Calculated properties

Within G0W0@ωB97X-D3(BJ)//ωB97X-D3(BJ), gaseous RhCp(vtms) (name: (cyclopentadienyl)(vinyltrimethylsilane)rhodium) (remark: not checked against measurements) is found to have a binding energy of occupied level 25, counted from the highest, with levels of like energy grouped of 23.4 eV and a binding energy of occupied level 26, counted from the highest, with levels of like energy grouped of 26.9 eV.
HCO/Rh(111) with 1.3 acac nm⁻² preadsorbed (1.57 nm² cell, acac: acetylacetonate) was studied in RPBE//rev-vdW-DF2 (remark: the same calculation in rev-vdW-DF2 missed its lab check on clean surfaces), where its ΔE_form with CH4, H2O and H2 gases as the energy reference equals 1.92 eV.
Within r2SCAN meta-GGA, an O atom (bonded to 1 In, 1 Ga and 1 Zn at 1.81 to 2.05 Å) in amorphous In-Ga-Zn oxide (In:Ga:Zn = 1:4:1) (defect-free, quenched sample 7) (remark: such values missed their lab check; a learned potential made the glass) is found to have a ¹⁷O NMR quadrupolar coupling parameter C_Q of 5.57 MHz and an electric-field-gradient (EFG) asymmetry η of 0.28.
An ordered monolayer of the amine C6H7N (R-NH2 → RNH2*, R = phenyl) on bare tetragonal SrTiO3(001), SrO-ended (2.2 molecules per nm², 2 per cell) was studied in rev-vdW-DF2 (remark: not checked against measurements; protons moved, so the layer isn't quite the equation's product), where its reaction energy per molecule relative to the uncoated surface and gas-phase molecules (negative = favorable) equals -1.17 eV and its reaction energy per unit area relative to the uncoated surface and gas-phase molecules (negative = favorable) equals -2.6 eV/nm².
Carbon on the zinc site (C_Zn) in cubic ZnSe was studied in HSE06 hybrid DFT, where its distance between C and its nearest neighbor Se in the -1 charge state equals 1.73 Å and its off-center displacement of C (charge state -1) equals 2.79 Å.
Hf on Zn's site in ZnInGaO4 (space group R3m) (ordered model, charge +2, no free-carrier scattering, 1e20 defects/cm³, 300 K, relaxation-time approximation) was studied in r2SCAN + T-matrix and Boltzmann transport (remark: this method missed its lab check on dopants that give free carriers; the defect's scattering is probably a little low; the real, disordered material conducts heat much less well), where its phonon mean free path (MFP) at which cumulative κ reaches 50% of the total equals 210 nm.
Within TASK on r2SCAN+rVV10 geometries, a short-circuited capacitor of (001)-oriented monoclinic HfO2 (space group P21/c) with (110)-oriented rhodium electrodes (8 cation planes thick, clamped to the polar phase's lattice, twofold axis a along the polar phase's long axis, fcc Rh strained to fit the film, abrupt single-domain model) (remark: the same calculation in HSE06 missed its lab check) is found to have an average electron Schottky barrier of the top and bottom interfaces of 2.17 eV and a ΦBp (mean of top and bottom interfaces) of 3.31 eV.
Within optB86b-vdW, 5L WS2 (AbA/BcB/CaC/AcA/CbC) (sites lettered from the bottom, anions in capitals) (remark: not checked against measurements; this method probably binds layers somewhat too strongly) is found to have an interlayer adhesion energy per interface of 25.18 meV/Å^2.
Within binary-encounter-Bethe (BEB) theory on G0W0 levels//ωB97X-D3(BJ), gaseous TaCl4(acac) (name: (acetylacetonato)tetrachlorotantalum) (remark: not checked against measurements) is found to have a Maxwellian electron-impact ionization rate coefficient at Te = 2 eV of 6.9e-16 m³/s, a Maxwellian electron-impact ionization rate coefficient at Te = 3 eV of 6.2e-15 m³/s, a Maxwellian electron-impact ionization rate coefficient at Te = 5 eV of 4.3e-14 m³/s and a Maxwellian electron-impact ionization rate coefficient at Te = 10 eV of 2.3e-13 m³/s.
A complex of substitutional platinum and lithium in an interstitial position (Pt_Si–Li_i) in diamond cubic Si (space group Fd-3m) (charge -1, spin 1, about Cs symmetry, nucleus: Si with 4 Si at 2.35 to 2.36 Å, 3.82 Å from the atom with the most spin, mean of 2 alike) was studied in HSE06 hybrid DFT (remark: the ground state is unsure; sensitive to the k-mesh; rough, as it's sensitive to the k-mesh; the isotropic part lacks core polarization), where its weakest principal silicon-29 hyperfine coupling equals -13.2 MHz, its ²⁹Si principal hyperfine coupling constant (intermediate in magnitude) equals -13.8 MHz and its largest-magnitude principal component of A(²⁹Si) equals -18.5 MHz.
Within HSE06 on r2SCAN geometries, a Ga atom (bonded to 4 O; to 5 O without the defect; 2.19 Å from the defect) at an O vacancy (charge +2; the missing O was bonded to 3 Ga; nearest metals Ga at 2.0 Å, Ga at 2.2 Å, Ga at 2.3 Å, Ga at 3.2 Å and In at 3.5 Å) in amorphous In-Ga mixed oxide with a molar In-to-Ga ratio of 1:1 (remark: such values missed their lab check; a learned potential made the glass) is found to have a ⁷¹Ga QCC (C_Q) of 13.3 MHz.
The reaction HBr(g) → HBr(surface, split or whole) on initially bare GaN(10-10), after adsorbing 3.0 HBr per nm² (0.99 nm² cell) was studied in RPBE//r2SCAN+rVV10 (remark: not checked against measurements), where its mean energy of reaction for building up this coverage from zero equals -2.63 eV and its incremental reaction energy, averaged from 2.0 per nm² up to this coverage equals -2.37 eV.
Within r2SCAN meta-GGA, C_N near the Al2O3/GaN(0001) interface (4.1 Å into the GaN from interface 1, the Ga face, (0001), of GaN against Al2O3) (remark: one site in one model; one charge is only metastable; the same calculation in HSE06 missed its lab check) is found to have a defect transition level (+1/0) above EV of GaN of -0.24 eV.
A complex of boron on the silicon site and titanium on the silicon site (B_Si–Ti_Si) in beta-Si3N4 (charge 0, spin 1/2, about Cs symmetry, nucleus: N with 1 B at 1.57 Å and 2 Si at 1.73 Å, 2.55 Å from the atom with the most spin, mean of 2 alike) was studied in PBEsol on HSE06 geometries, where its ¹⁴N isotropic hyperfine coupling constant equals 2.76 MHz, its ¹⁴N anisotropic hyperfine constant b (A∥ = a + 2b) equals 2.70 MHz, its ¹⁴N nuclear quadrupole coupling constant equals -2.16 MHz and its N↑ − N↓ in the atom's Voronoi cell equals 0.050 electrons.
Within transition-state theory on HSE06-D3(BJ)//r2SCAN+rVV10, the reaction SiHCl3(g) → SiCl3* + H* (dissociative adsorption; SiCl3 goes to the Sn atom and H to the Ge atom) at the two atoms of one dimer (bare Ge and bare Sn) on otherwise hydrogen-covered germanium (001)-(2×1) surface (2.56 nm² cell) (remark: r2SCAN+rVV10 missed its lab check on barriers) is found to have a base-10 logarithm of the per-site rate (s⁻¹, per free site) of barrier crossing from the gas at 1 Torr and 300 °C of -1.4, a base-10 logarithm of the per-site rate (s⁻¹, per free site) of barrier crossing from the gas at 1 Torr and 400 °C of -1.0, a base-10 logarithm of the per-site rate (s⁻¹, per free site) of barrier crossing from the gas at 1 Torr and 500 °C of -0.7, a log10 of the rate constant in s⁻¹ from the adsorbed state at 300 °C of 4.5, a log10 of the rate constant in s⁻¹ from the adsorbed state at 400 °C of 5.6 and a log10 of the rate constant in s⁻¹ from the adsorbed state at 500 °C of 6.4.
near-interface oxygen vacancy in a-HfO2/a-SiO2, structural model 2 (5.4 Å into the amorphous HfO2 from interface 1, total charge 0, reaction: among the atoms of the O vacancy + H2, a step that breaks Hf-H, Hf-H, Hf-H and Hf-O and forms Hf-H, Hf-H, Hf-O, Hf-H and Hf-O) was studied in HSE06 hybrid DFT (remark: one path at one site in one model; not checked against measurements), where its reaction energy, ΔE equals 0.03 eV.
Within HSE06 hybrid DFT, F occupying the oxygen site in amorphous 2:1:1 In-Ga-Zn oxide (at an O site originally bonded to Ga at 1.86 Å, Ga at 1.90 Å, In at 2.05 Å) (remark: a learned potential made the glass; not checked against measurements; one site in one model; one of its charges may have a lower form; includes a lasting rearrangement of the glass) is found to have a transition level ε(+1/−1) measured down from the CBM of -0.30 eV.
Within r2SCAN + harmonic transition-state theory, a Ge dangling bond back-bonded to three Ge atoms near the Al2O3/Ge(001) interface (0.7 Å into the Ge from interface 1, the upper (001) face of Ge against Al2O3, total charge 0, reaction: Ge• + NH3 → Ge-NH2 + H) (remark: one path at one site in one model; the bonds that change differ from those named; the released atom ends up bonded, not free; a carrier stays in the bands, so the reacting atoms have another charge; only H's modes are counted, with one too many at the saddle; no tunnelling; not checked against measurements) is found to have a H/D KIE for the forward step at 125 °C of 1.1, a H/D KIE for the forward step at 400 °C of 1.0, a ratio of reverse rate constants for H and D, kr(H)/kr(D), at 125 °C of 0.8 and a ratio of reverse rate constants for H and D, kr(H)/kr(D), at 400 °C of 0.8.
An O atom (bonded to 2 Ga and 1 Zn at 1.83 to 1.95 Å) (the lower in coupling of 2 such) in amorphous Ga-Zn oxide (Ga:Zn = 5:1) (defect-free, quenched sample 8) was studied in r2SCAN meta-GGA (remark: such values missed their lab check; a learned potential made the glass), where its ¹⁷O NMR quadrupolar coupling parameter C_Q equals 4.54 MHz and its electric-field-gradient (EFG) asymmetry η equals 0.31.
Al on Y's site next to N on O's site in cubic Y2O3 (space group Ia-3) (charge +3, C1 symmetry, local vibrational mode: the 4th highest of 6, mainly a stretch of O-Al) was studied in r2SCAN meta-GGA, where its mode kinetic energy fraction on O at 1.78 Å from the defect's Al equals 0.38, its fraction of the mode's kinetic energy localized on the defect's Al atom equals 0.33, its mode kinetic energy fraction on O at 1.77 Å from the defect's Al equals 0.09, its mode kinetic energy fraction on O at 1.76 Å from the defect's Al equals 0.05, its fraction of the mode's kinetic energy localized on the defect's N atom equals 0.02 and its vibration angle of the defect's Al atom from a ⟨110⟩ direction equals 6 deg.
Within binary-encounter-Bethe (BEB) theory on G0W0 levels//ωB97X-D3(BJ), gaseous SiF4(thf) (name: tetrafluoro(tetrahydrofuran)silicon) (remark: not checked against measurements) is found to have a total ionization cross section at an incident electron energy of 100 eV of 18.4 Å², a total ionization cross section at an incident electron energy of 200 eV of 15.8 Å², a total ionization cross section at an incident electron energy of 500 eV of 9.94 Å² and a total ionization cross section at an incident electron energy of 1000 eV of 6.20 Å².
Within HSE06-D3(BJ)//r2SCAN+rVV10 with a CCSD(T) cluster correction, the reaction O-SiH2(NEt2)* + N2H4 → O-SiH2(NHNH2)* + HNEt2 (co-reactant's ligand exchange; following O-H* + SiH2(NEt2)2 → O-SiH2(NEt2)* + HNEt2; the grafted Si is bonded to one O of the surface) on SiO2(101) (α-cristobalite, 4.9 single silanols/nm²) (1.63 nm² cell) (remark: r2SCAN+rVV10 missed its lab check on barriers; a higher saddle may lie on the way) is found to have an E(TS) − E(adsorbed reactants) of 0.91 eV, an energy of the activated complex with the isolated reactants taken as zero of 0.04 eV and an overall kinetic barrier (largest E_later − E_earlier over all pairs of states, counting desorption) of 1.02 eV.
Within rev-vdW-DF2, an ordered monolayer of the amine C10H6F17N (R-NH2 → RNH2*, R = 1H,1H,2H,2H-perfluorodecyl) on clean AlN(10-10) (remark: not checked against measurements; a small difference, which magnifies errors; at one density or more, protons moved, so the layer isn't quite the equation's product) is found to have a ΔE per added molecule (2.16 → 2.59 molecules/nm², ΔE < 0 favorable) of -3.3 eV and a ΔE per added molecule (2.59 → 3.24 molecules/nm², ΔE < 0 favorable) of -3.0 eV.
Within PBEsol ΔSCF on r2SCAN geometries, Ca on Zr's site next to Hf on Zr's site in monoclinic ZrO2 (space group P21/c) (charge -2, atom: Hf with 7 O at 2.07 to 2.23 Å, part of the defect) (remark: such values missed their lab check, which had only other elements; the frozen core may make Hf's shifts 10 to 20% too large) is found to have a Hf 4f XPS chemical shift vs. Hf on the Zr site (q = 0) of -0.33 eV.